First-principles data

Q: What does r2SCAN+SOC give for Ra₃SrBi₂O₉ (space group P-3m1)?
A: The valence spin splitting is 0.00 meV, the valence spin splitting coefficient α is 0.00 eV Å, the conduction spin splitting is 0.00 meV and the conduction spin splitting coefficient α is 0.00 eV Å.